compound & space group & system & method & remark & result & lab value \\
\hline
Na2CO3 & C2/m & +3% biaxial strain in the (001) plane, other dimensions held & r2SCAN & - & mean distance to the nearest neighbour 1.680 Å; shortest distance from O to its first shell of neighbours 1.290 Å; longest distance from O to its first shell of neighbours 1.293 Å & - \\
SbB$_{5}$P$_{6}$ & Cm & - & PBE+D3(BJ) & - & density of states within about 0.4 eV of the Fermi level 0.155 states/eV per atom & - \\
BaTiO$_{3}$ & I4/m & under biaxial strain of +2% in the (001) plane & r2SCAN & - & lattice constant a 12.85 Å; lattice constant c 3.793 Å; density 4.944 g/cm³; mean distance to the nearest neighbour 1.979 Å; shortest distance from O to its first shell of neighbours 1.810 Å; longest distance from O to its first shell of neighbours 1.967 Å & unstrained BaTiO3 (phase not stated): density = 6.02 g/cm³ (with 0.45 wt% Fe2O3) \\
Li$_{2}$InSn & Fm$\bar{3}$m & pressure: 6 GPa & PBEsol & doubtful & mean Fermi velocity 11.83 10⁵ m/s & - \\
MnFe3Ni4 & P2/m & +0.75% biaxial strain in the (001) plane & AM05 & - & net moment 1.48 μB/atom & - \\
WMo$_{3}$ & C2/m & under biaxial strain of -0.5% in the (010) plane & PET-OMat-S (machine-learned potential) & - & energy relative to the unstrained cell 1.092 meV/atom; mean in-plane stress, positive in tension -2.225 GPa & - \\
delta-NbNi$_{3}$ & - & - & SCAN & - & density of states within about 0.2 eV of the Fermi level 0.609 states/eV per atom & - \\
Zn$_{6}$S$_{4}$SeTe & P3m1 & - & HSE06@PBE & - & calculated smallest direct gap 1.070 eV & - \\
wurtzite AlN & P63mc & -1.5% biaxial strain in the (11-20) plane & PBE & - & lattice constant a 3.101 Å; lattice constant c 4.941 Å; density 3.267 g/cm³; mean distance to the nearest neighbour 1.886 Å; shortest distance from Al to its first shell of neighbours 1.886 Å; longest distance from Al to its first shell of neighbours 1.898 Å & unstrained AlN (wurtzite, P63mc): a = 3.112, c = 4.981 Å, density = 3230 kg/m³, or 3.23 g/cm³ (300 K) \\
BAlAsSb & R3m & - & r2SCAN+D3(BJ) & - & hole mass (harmonic mean over directions) 0.222 m_e & - \\
BiSbSe$_{3}$ & R3m & pressure: 4 GPa & PBEsol & - & calculated band gap 0.00 eV & - \\
Ta$_{3}$VS$_{10}$ & Amm2 & - & PET-OMAD-S (machine-learned potential) & - & volume 27.2 Å³/atom & - \\